Calculated properties

Bis(ethylcyclopentadienyl)ruthenium adsorbed on a full inhibitor layer of acetone (bound by acetone → C3H5O* + ½ H2; 4.4 per nm²) on Ru (0001), bare (supercell area of 1.57 nm²) was studied in transition-state theory on optB88-vdW//r²SCAN+rVV10 (remark: not checked against measurements; with estimated vibrations), where its Arrhenius activation energy E$_a$,des for desorption of the intact molecule, T = 250 °C equals 0.82 eV, its lg(k$_{des}$/s⁻¹), molecular desorption, T = 150 °C equals 8.4, its lg(k$_{des}$/s⁻¹), molecular desorption, T = 250 °C equals 10.3 and its lg(k$_{des}$/s⁻¹), molecular desorption, T = 350 °C equals 11.6.
WCl5 adsorbed on a full inhibitor layer of acetylacetone (enol) (bound by Hacac + OH* → C5H7O2* + H2O; 3.6 per nm²), less one molecule per cell, on amorphous Al$_2$O$_3$ film surface with an areal OH density of 7.2/nm² (supercell area of 1.11 nm²) was studied in transition-state theory on HSE06-D3(BJ)//r²SCAN+rVV10 (remark: not checked against measurements; one patch of a glass that a learned potential made; the slab has a lower form; with estimated vibrations), where its Arrhenius activation energy E$_a$,des for desorption of the intact molecule, T = 400 °C equals 1.31 eV, its lg(k$_{des}$/s⁻¹), molecular desorption, T = 250 °C equals 5.1, its lg(k$_{des}$/s⁻¹), molecular desorption, T = 400 °C equals 8.0 and its lg(k$_{des}$/s⁻¹), molecular desorption, T = 550 °C equals 9.8.
H2O adsorbed on a full inhibitor layer of 2,2,6,6-tetramethyl-3,5-heptanedione (enol) (bound by Hthd + OH* → C11H19O2* + H2O; 1.7 per nm²) on amorphous HfO$_2$ film surface with an areal OH density of 6.7/nm² (supercell area of 1.19 nm²) was studied in transition-state theory on r²SCAN+rVV10 (remark: this method missed its lab check on layers' densities and losses; one patch of a glass that a learned potential made), where its Arrhenius activation energy E$_a$,des for desorption of the intact molecule, T = 250 °C equals 1.05 eV, its log10(ν$_{des}$ / s⁻¹) for desorption of the intact molecule at 250 °C equals 16.9, its lg(k$_{des}$/s⁻¹), molecular desorption, T = 150 °C equals 4.3, its lg(k$_{des}$/s⁻¹), molecular desorption, T = 250 °C equals 6.7, its lg(k$_{des}$/s⁻¹), molecular desorption, T = 350 °C equals 8.3 and its lg(k$_{des}$/s⁻¹), molecular desorption, T = 450 °C equals 9.5.
MoOCl4 adsorbed on amorphous SiO$_2$ slab terminated by 4.1 F per nm² (supercell area of 1.45 nm²) was studied in transition-state theory on HSE06-D3(BJ)//r²SCAN+rVV10 (remark: not checked against measurements; one patch of a glass that a learned potential made; the slab has a lower form), where its Arrhenius activation energy E$_a$,des for desorption of the intact molecule, T = 250 °C equals 0.77 eV, its lg(k$_{des}$/s⁻¹), molecular desorption, T = 150 °C equals 7.8, its lg(k$_{des}$/s⁻¹), molecular desorption, T = 250 °C equals 9.5, its lg(k$_{des}$/s⁻¹), molecular desorption, T = 350 °C equals 10.7 and its lg(k$_{des}$/s⁻¹), molecular desorption, T = 450 °C equals 11.5.
Tricarbonyl(1,3-cyclohexadiene)ruthenium adsorbed on amorphous WO$_3$, OH coverage 4.1 nm⁻² (native WOx model) (supercell area of 1.46 nm²) was studied in transition-state theory on r²SCAN+rVV10 (remark: not checked against measurements; one patch of a glass that a learned potential made), where its Arrhenius activation energy E$_a$,des for desorption of the intact molecule, T = 250 °C equals 0.68 eV, its log10(ν$_{des}$ / s⁻¹) for desorption of the intact molecule at 250 °C equals 17.8, its lg(k$_{des}$/s⁻¹), molecular desorption, T = 150 °C equals 9.7, its lg(k$_{des}$/s⁻¹), molecular desorption, T = 250 °C equals 11.3, its lg(k$_{des}$/s⁻¹), molecular desorption, T = 350 °C equals 12.3 and its lg(k$_{des}$/s⁻¹), molecular desorption, T = 450 °C equals 13.0.
Within transition-state theory on rev-vdW-DF2//r²SCAN+rVV10, bis(ethylbenzene)molybdenum adsorbed on a full inhibitor layer of aniline (bound by aniline → C6H6N* + ½ H2; 2.7 per nm²), less one molecule per cell, on W (110), bare (supercell area of 1.48 nm²) (remark: not checked against measurements; a structure isn't fully relaxed; crowded by its periodic images; with estimated vibrations) is found to have an Arrhenius activation energy E$_a$,des for desorption of the intact molecule, T = 250 °C of 0.80 eV, a lg(k$_{des}$/s⁻¹), molecular desorption, T = 150 °C of 8.9, a lg(k$_{des}$/s⁻¹), molecular desorption, T = 250 °C of 10.7 and a lg(k$_{des}$/s⁻¹), molecular desorption, T = 350 °C of 12.0.
Within transition-state theory on r²SCAN+rVV10, bis(N,N'-diisopropylacetamidinato)manganese adsorbed on amorphous Si3N4 with 4.3 NH2 and 4.3 NH per nm² (2.33 nm² cell) (remark: not checked against measurements; one patch of a glass that a learned potential made; the adsorbed molecule has a nearly broken bond; the slab has a lower form) is found to have an Arrhenius activation energy E$_a$,des for desorption of the intact molecule, T = 250 °C of 1.23 eV, a log10(ν$_{des}$ / s⁻¹) for desorption of the intact molecule at 250 °C of 21.6, a lg(k$_{des}$/s⁻¹), molecular desorption, T = 150 °C of 7.0, a lg(k$_{des}$/s⁻¹), molecular desorption, T = 250 °C of 9.8, a lg(k$_{des}$/s⁻¹), molecular desorption, T = 350 °C of 11.7 and a lg(k$_{des}$/s⁻¹), molecular desorption, T = 450 °C of 13.0.
MoCl5 adsorbed on a full inhibitor layer of 1,2-ethanedithiol (bound by ethanedithiol → C2H5S2* + ½ H2; 3.4 per nm²) on clean TiN(100) (supercell area of 1.78 nm²) was studied in transition-state theory on optB88-vdW//r²SCAN+rVV10 (remark: not checked against measurements; it binds more strongly between the inhibitors; its electronic state is in doubt; the adsorbed precursor is ionized, so this holds only at about one per cell; the reference layer relaxed to a lower form; with estimated vibrations), where its Arrhenius activation energy E$_a$,des for desorption of the intact molecule, T = 400 °C equals 1.60 eV, its lg(k$_{des}$/s⁻¹), molecular desorption, T = 250 °C equals 1.4, its lg(k$_{des}$/s⁻¹), molecular desorption, T = 400 °C equals 4.9 and its lg(k$_{des}$/s⁻¹), molecular desorption, T = 550 °C equals 7.1.
Within transition-state theory on rev-vdW-DF2//r²SCAN+rVV10, bis(ethylcyclopentadienyl)ruthenium adsorbed on a full inhibitor layer of bis(dimethylamino)dimethylsilane (bound by SiMe2(NMe2)2 + H* → SiC4H12N* + C2H7N; 2.0 per nm²) on amorphous MoO$_3$ with 4.1 OH/nm² (model of the native oxide on Mo) (supercell area of 1.46 nm²) (remark: not checked against measurements; one patch of a glass that a learned potential made; with estimated vibrations) is found to have an Arrhenius activation energy E$_a$,des for desorption of the intact molecule, T = 250 °C of 0.57 eV, a lg(k$_{des}$/s⁻¹), molecular desorption, T = 150 °C of 11.4 and a lg(k$_{des}$/s⁻¹), molecular desorption, T = 250 °C of 12.7.
Tetrakis(dimethylamido)hafnium adsorbed on bare TaN(100), cubic phase, distorted (supercell area of 1.54 nm²) was studied in transition-state theory on rev-vdW-DF2//r²SCAN+rVV10 (remark: not checked against measurements; a structure isn't fully relaxed; includes a rearrangement of the surface; its electronic state is in doubt; the ideal slab's distortion is peculiar to this cell), where its Arrhenius activation energy E$_a$,des for desorption of the intact molecule, T = 250 °C equals 3.28 eV, its lg(k$_{des}$/s⁻¹), molecular desorption, T = 150 °C equals -15.3, its lg(k$_{des}$/s⁻¹), molecular desorption, T = 250 °C equals -7.8, its lg(k$_{des}$/s⁻¹), molecular desorption, T = 350 °C equals -2.7 and its lg(k$_{des}$/s⁻¹), molecular desorption, T = 450 °C equals 0.9.
Tricarbonyl(trimethylenemethane)ruthenium adsorbed on a full inhibitor layer of aniline (bound by aniline → C6H6N* + ½ H2; 3.9 per nm²), less one molecule per cell, on Mo(110) with a (2×1) overlayer of 0.5 ML O in threefold hollow sites (supercell area of 1.82 nm²) was studied in transition-state theory on optB88-vdW//r²SCAN+rVV10 (remark: not checked against measurements; with estimated vibrations), where its Arrhenius activation energy E$_a$,des for desorption of the intact molecule, T = 250 °C equals 0.63 eV, its lg(k$_{des}$/s⁻¹), molecular desorption, T = 150 °C equals 10.0, its lg(k$_{des}$/s⁻¹), molecular desorption, T = 250 °C equals 11.5 and its lg(k$_{des}$/s⁻¹), molecular desorption, T = 350 °C equals 12.4.
Tetrakis(dimethylamido)hafnium adsorbed on a full inhibitor layer of butylphosphonic acid (bound by BuPO3H2 → PC4H10O3* + ½ H2; 4.8 per nm²), less one molecule per cell, on Pt (111), bare (supercell area of 1.67 nm²) was studied in transition-state theory on r²SCAN+rVV10 (remark: not checked against measurements; the reference layer relaxed to a lower form; with estimated vibrations), where its Arrhenius activation energy E$_a$,des for desorption of the intact molecule, T = 250 °C equals 1.37 eV, its log10(ν$_{des}$ / s⁻¹) for desorption of the intact molecule at 250 °C equals 23.0, its lg(k$_{des}$/s⁻¹), molecular desorption, T = 150 °C equals 6.7, its lg(k$_{des}$/s⁻¹), molecular desorption, T = 250 °C equals 9.8 and its lg(k$_{des}$/s⁻¹), molecular desorption, T = 350 °C equals 11.9.